First-principles data

cerium manganese copper silicide (Ce₂MnCuSi₄) [#38]
functional: PET-OMat-S (machine-learned potential)
incompressibility: 98 GPa

magnesium cadmium zinc selenide (Mg₂Cd₂ZnSe₅) [#44]
functional: PET-MAD-S 1.6 (machine-learned potential)
incompressibility: 50 GPa

KTlCdHfS₄ [#23]
functional: PET-OMat-S+D3(BJ) (machine-learned potential)
incompressibility: 29 GPa

intermetallic Ru₅NiAl₆ [#65]
functional: PET-OMat-S (machine-learned potential)
incompressibility: 188 GPa

CoGaAl2 [Cmcm]
functional: HSE06
incompressibility: 116 GPa

cobalt manganese niobium oxide (CoMn₂NbO₆) [#1]
functional: PBEsol
incompressibility: 138 GPa

Bi2S3 [R-3c]
functional: r2SCAN
incompressibility: 50 GPa
experiment: Bi2S3 (Pnma): bulk modulus 36.6 GPa

intermetallic Mo₄Ru₅Ag [#12]
functional: PET-MAD-S 1.6 (machine-learned potential)
incompressibility: 237 GPa